We ran r²SCAN molecular dynamics on the nitrogen recoil atom in N₂OSi₂ (sinoite, lattice axes ordered c < b < a, site with 3 bonds to Si, 200-atom cell, 0 K, primary knock-on directed roughly 3° off one of its bonds, towards the atom at its other end, 3° from the nearest bond direction, 167° from the c axis, line passing 0.1 Å from the Si atom 1.7 Å ahead) and found that its greatest kinetic energy of any other atom (after a recoil of 11.9 eV) is 6.0 eV, its greatest kinetic energy of any other atom (after a recoil of 14.3 eV) is 7.6 eV, its greatest kinetic energy of any other atom (after a recoil of 17.2 eV) is 9.5 eV, its greatest kinetic energy of any other atom (after a recoil of 20.6 eV) is 11.9 eV, its greatest kinetic energy of any other atom (after a recoil of 24.8 eV) is 14.8 eV and its greatest kinetic energy of any other atom (after a recoil of 29.7 eV) is 18.4 eV.
When a recoiling Al atom in AlAs (F-43m) (bonded to 4 As, 144-atom cell at 0 K, kicked along [-1 0.15 0.55], 46° from pointing at a bonded neighbour, on a line that passes 1.1 Å from the As atom 4.6 Å ahead) is calculated with r²SCAN molecular dynamics, the greatest kinetic energy of any other atom (after a recoil of 20.6 eV) is 4.6 eV, the greatest kinetic energy of any other atom (after a recoil of 24.8 eV) is 7.1 eV, the greatest kinetic energy of any other atom (after a recoil of 27.1 eV) is 8.5 eV and the greatest kinetic energy of any other atom (after a recoil of 29.7 eV) is 10.2 eV.